TiAgF6 [P-1], neutral Ag vacancy, 32-atom cell; r2SCAN; mean radial displacement of the defect's first coordination shell (positive outward) 0.072 angstrom; largest atomic shift in the host crystal 0.300 angstrom
In3GaS4 [P2/m], Se substituting for S (site 1 of 4), 1 in 16; r2SCAN; lattice parameter a 4.798 angstrom; lattice parameter b 3.885 angstrom; lattice parameter c 20.80 angstrom; average distance from the impurity site to the 3 nearest atoms 2.649 angstrom; relative variation of the volume per atom 0.845 %